Task: estimate the r2SCAN result for a neutral Y vacancy in YB6 [Pm-3m] (28-atom cell, Y-rich).
Answer: formation energy 3.00 eV